DFT results

formula; space group; functional; result; measured
tetragonal InLi2NaP2; I-42d; r2SCAN; "density 2.93 g/cm³; energy above competing phases 37 meV/atom; cohesive energy 2.86 eV/atom"; -
tetragonal FLaO; -; r2SCAN; "density 5.97 g/cm³; energy above competing phases -58 meV/atom; cohesive energy 6.71 eV/atom"; FLaO (CaF2 type, Fm-3m): density 6 g/cm³ (X-ray density from lattice constants, X-ray diffraction)
TaSiAs; P4/nmm; rev-vdW-DF2; "density 9.72 g/cm³; energy above competing phases -44 meV/atom; states at Fermi level 0.26 per eV per atom"; -
tetragonal BaNa2OS4U; P4/mmm; r2SCAN; "density 4.42 g/cm³; energy above competing phases 157 meV/atom; cohesive energy 4.55 eV/atom"; -
rhombohedral I3LiMg; R3; r2SCAN+rVV10; "density 4.39 g/cm³; energy above competing phases 14 meV/atom; cohesive energy 2.83 eV/atom"; -
rhombohedral AsI2Pd2; R3m; PBE; "density 6.71 g/cm³; energy above competing phases 49 meV/atom; cohesive energy 2.84 eV/atom; states at Fermi level 0.77 per eV per atom"; -
ScRh4Be6; P-6m2; r2SCAN; "density 6.58 g/cm³; energy above competing phases 285 meV/atom; cohesive energy 4.81 eV/atom; states at Fermi level 0.32 per eV per atom"; -
RbAlTiO4; Pna21; r2SCAN; "density 3.12 g/cm³; energy above competing phases 0 meV/atom; cohesive energy 5.97 eV/atom"; -